Computed values

PdNi₂ (P3̄m1), (101̄0) face, 9.0 Å thick film by vdW-DF2 → electronic DOS in a window of about ±0.2 eV centered on the Fermi energy 1.660 states/eV per atom, spin polarization P close to the Fermi level -67.85 %, max. atomic spin moment m_s 0.782 μB
Ag₃Al (C2/m), (100) face, 4.0 Å thick film by HSE (remark: doubtful: the cells may differ in a second way, such as a distortion that only some of them made, so their differences needn't come from the stated change) → electronic DOS in a window of about ±0.2 eV centered on the Fermi energy 0.235 states/eV per atom
Ti₄Pd (I4/mmm), (001) face, 8.5 Å thick film by r²SCAN → electronic DOS in a window of about ±0.2 eV centered on the Fermi energy 1.121 states/eV per atom
Nb₈Au (I4/mmm), (110) face, 6.8 Å thick film by HISS → electronic DOS in a window of about ±0.2 eV centered on the Fermi energy 0.827 states/eV per atom
BaSr₂Zn (P4/mmm), (110) face, 8.4 Å thick film by GGA-PBEsol (remark: doubtful) → electronic DOS in a window of about ±0.2 eV centered on the Fermi energy 1.208 states/eV per atom
CdSn₄Se₅ (I4/mmm) by SCAN+rVV10 → electronic DOS in a window of about ±0.2 eV centered on the Fermi energy 0.033 states/eV per atom
NbNi₂Si₂ (I4/mmm) by HISS → electronic DOS in a window of about ±0.2 eV centered on the Fermi energy 0.263 states/eV per atom
Hf₃TaSe₄Te₄ (Cm), ultrathin sheet, 2-layer stack by rev-vdW-DF2 → electronic DOS in a window of about ±0.2 eV centered on the Fermi energy 0.389 states/eV per atom
Sc4ZrRh5 (P4/mmm), (110) surface, 4.5 Å film by GGA-PBEsol (remark: doubtful) → electronic DOS in a window of about ±0.2 eV centered on the Fermi energy 0.650 states/eV per atom
HfTiTe₄ (P2/m), ultrathin sheet, 1-layer slab by r2SCAN+D3(BJ) (remark: doubtful) → electronic DOS in a window of about ±0.2 eV centered on the Fermi energy 0.279 states/eV per atom
SrRhGa₃ (I4mm), (100) face, 13.0 Å thick film by GGA-PBEsol (remark: doubtful: the cell's symmetry or starting geometry may have kept it from a lower structure) → electronic DOS in a window of about ±0.2 eV centered on the Fermi energy 0.563 states/eV per atom
HfCo6Zn5, (010) film, about 12 Å thick ({110} on the underlying cubic axes), with Hg for the outermost Zn by r²SCAN → electronic DOS in a window of about ±0.2 eV centered on the Fermi energy 0.678 states/eV per atom, spin polarization P close to the Fermi level -41.71 %, max. atomic spin moment m_s 1.602 μB
HfPdCuSi₂ (I4̄m2), (100) face, 5.6 Å thick film by HSE → electronic DOS in a window of about ±0.2 eV centered on the Fermi energy 0.477 states/eV per atom
Mg4AuZn3 (R-3m), (10-10) surface, 6.6 Å film by r²SCAN → electronic DOS in a window of about ±0.2 eV centered on the Fermi energy 0.386 states/eV per atom
Zr₃RhCo₂Ga₃ (P6̄2m), (101̄0) face, 12.0 Å thick film by r²SCAN → electronic DOS in a window of about ±0.2 eV centered on the Fermi energy 0.714 states/eV per atom
Hf₂GaN (P6₃/mmc), (101̄0) face, 5.5 Å thick film by HSE → electronic DOS in a window of about ±0.2 eV centered on the Fermi energy 0.232 states/eV per atom
hcp Ni, (101̄1) face, 5.6 Å thick film by vdW-DF2 → electronic DOS in a window of about ±0.2 eV centered on the Fermi energy 2.093 states/eV per atom, spin polarization P close to the Fermi level -84.67 %, max. atomic spin moment m_s 0.718 μB
HfZr₂Se₃Te₃ (Cm) by mBEEF → electronic DOS in a window of about ±0.2 eV centered on the Fermi energy 0.140 states/eV per atom
Sc₄FeZn₃ (P4/mmm), (110) face, 9.1 Å thick film by HSE → electronic DOS in a window of about ±0.2 eV centered on the Fermi energy 0.509 states/eV per atom, spin polarization P close to the Fermi level -4.48 %, max. atomic spin moment m_s 2.753 μB
Zr₃Ga₅ (Cmcm), (110) face, 11.0 Å thick film by HSE → electronic DOS in a window of about ±0.2 eV centered on the Fermi energy 0.467 states/eV per atom
Hf2ZrIn3, (010) film, about 13 Å thick ({110} on the underlying tetragonal axes), with Ga for the outermost In by optB88-vdW → electronic DOS in a window of about ±0.2 eV centered on the Fermi energy 0.680 states/eV per atom
CoAuSn₄ (P4/mmm), (101) face, 7.4 Å thick film by GGA-PBEsol → electronic DOS in a window of about ±0.2 eV centered on the Fermi energy 0.538 states/eV per atom
Sr₂PtZn (Amm2), (010) face, 6.7 Å thick film by r²SCAN (remark: doubtful) → electronic DOS in a window of about ±0.2 eV centered on the Fermi energy 0.488 states/eV per atom
Ca2AlSi (Amm2) by SG4 → electronic DOS in a window of about ±0.2 eV centered on the Fermi energy 0.389 states/eV per atom, mean Fermi velocity ⟨v_F⟩ 3.924 10⁵ m/s